DFT results

When Al(CH₃)₂Cl(ads) on RuAl(100) (Al-term., 11.2 CO/nm² preadsorbed) (1.07 nm² of surface per periodic cell) is calculated with r2SCAN+rVV10//rev-vdW-DF2 (remark: a rough estimate, and no saddle), the ΔE_pen of the molecule through the layer, relative to the free gas-phase molecule is 2.34 eV.